DFT results

formula  space group  system  theory  remark  theoretical smallest direct gap [eV]
Na2PtO3  Fddd  -2% biaxial strain in the (001) plane  HSE06@PBE  -  3.309
GeSi2N4  Pm  -3% uniaxial strain along [001]  AM05  -  3.539
Na₄Mn₄PAs₃  P4mm, tetragonal  (100) plane strained biaxially by -0.8%  PBEsol  doubtful: the gap is so narrow that the bands may be crossed or inverted  0.254
indium gallium aluminum nitride InGa₄AlN₆  P3m1, trigonal  -  HSE06@PBE  -  2.191
wurtzite-derived zinc silicon nitride  -  [010]–[001] shear strain: +6.75%  PBE  -  3.354
ordered W₀.₇₅Mo₀.₂₅Se₂  Pmm2, orthorhombic  (010) plane strained biaxially by -1%  PBE+D3(BJ)  -  0.982
W₄S₃Se₄Te  P3m1, trigonal  2 GPa  HSE06@PBE  -  1.238
silver indium bromide AgInBr₂  P3̄m1, trigonal  -  optB88-vdW  -  1.870
cesium potassium hafnium fluoride CsKHfF₆  P3m1, trigonal  (0001) plane strained biaxially by -1.2%  HSE06@PBE  -  9.587
Li₆NAs  P6̄m2, hexagonal  -  HSE06  -  1.898
rubidium lithium strontium chloride RbLiSr₂Cl₆  P4/mmm, tetragonal  3 GPa  PW91  -  4.329
gallium scandium oxide GaScO₃  Cm, monoclinic  constrained to the GaAlO₃ lattice  HSE06  -  5.485
Ga₂AlAs₂Sb  Imm2, orthorhombic  ε_[100] = +2.25%, uniaxial  revTPSS  -  0.498
yttrium scandium oxide Y₃ScO₆  R3, rhombohedral  -  GW (G0W0@PBE)  -  6.238
GeSi3  P3m1  +1.5% biaxial strain in the (0001) plane  HSE06@PBE  -  0.937
B₄NP₃  R3m, rhombohedral  -  BLYP  -  1.187